{"formula": "otherwise H-saturated Si(001)(2×1) containing rebonded SB steps", "case": "reaction H2O(g) → OH* + H* (dissociative adsorption) at the two atoms of the upper terrace's last dimer (bare Si and bare Si), slab model with a 4.73 nm² lateral cell", "xc": "HSE06-D3(BJ)//r2SCAN+rVV10 with a CCSD(T) cluster correction", "remark": "not checked against measurements", "binding energy before reaction (negative if bound) [eV]": -0.49, "product energy referenced to the separated reactants [eV]": -2.56}
{"formula": "amorphous SiO2 with 4.1 OH per nm²", "case": "etch step (*O)3Si(OH) + COF2(g) → (*O)3SiF + COF(OH)(g) (COF2 replacing OH), at a site where one Si atom starts bonded to O at 1.59, O at 1.61, O at 1.64, O at 1.65 Å, 1.45 nm² cell", "xc": "RPBE//r2SCAN+rVV10", "remark": "not checked against measurements; one patch of a glass that a learned potential made; one site of one small amorphous model; the surface is metastable, as it has a lower form", "initial-state adsorption energy E_ads (negative values indicate binding) [eV]": -0.04, "ΔE (separated reactants → separated products) [eV]": -0.73, "reaction energy to the adsorbed products, referenced to the separated reactants, excluding desorption [eV]": -0.73, "desorption energy (E_des) of the gas-phase product [eV]": 0.00}